Calculations on WHfO5 (C2) with r²SCAN yield a unit cell dimension a of 12.89 angstrom, a unit-cell parameter b of 4.881 angstrom, a c of 5.575 angstrom, a density of 8.608 g/cm3, a mean NN distance of 1.896 angstrom and a ∠(a, c) of the conventional cell of 103.4 deg. Calculations on TlScTe2 (I4/mcm) with GGA-PBEsol yield a unit cell dimension a of 8.336 angstrom, a c of 7.306 angstrom, a density of 6.601 g/cm3 and a mean NN distance of 2.988 angstrom.